{"compound": "TiNi₃Zn₂", "space_group": "P3̄m1", "method": "DFT (PBEsol)", "calculated bandgap [eV]": 0.00}
{"compound": "Zr₂AuAg", "space_group": "I4/mmm", "system": "platinum substituting for gold (Pt_Au), 1 in 8", "method": "MACE-MPA-0 (machine-learned potential)", "substitutional energy [eV]": -0.77}
{"compound": "Sr₂Ag₄GaSn₃", "space_group": "C222", "system": "lanthanum substituting for strontium (La_Sr), 1 in 6", "method": "DFT (r2SCAN)", "remark": "doubtful: the k-mesh, or the interpolation on it, may be too coarse", "a [Å]": 6.438, "lattice parameter b [Å]": 6.453, "cell length c [Å]": 11.74, "relative variation of the volume per atom [%]": -0.639}
{"compound": "Hf₃W₂Ti₃Si₈", "space_group": "Pm", "method": "DFT (PBEsol)", "electronic DOS in a window of about ±0.4 eV centered on the Fermi energy [states/eV per atom]": 0.521}
{"compound": "LiBaBi", "space_group": "P63/mmc", "system": "(11-20) surface, 12.4 Å film", "method": "PBEsol+D3(BJ)", "electron affinity [eV]": 2.99}
{"compound": "BiAt", "space_group": "C2/m", "method": "MS0", "calculated largest gap near EF [eV]": 0.292, "calculated gap between the highest occupied and lowest unoccupied levels [eV]": 0.292}
{"compound": "YCu₄Zn₂", "space_group": "I4/mmm", "system": "(101) surface plane, 11.6 Å film", "method": "hybrid DFT (HSE06)", "calculated bandgap [eV]": 0.00}
{"compound": "Mn₂CoCu₃Ni₂", "space_group": "Fmmm", "method": "DFT (PBEsol)", "mean Cu–neighbor distance (12 nearest neighbors) [Å]": 2.513}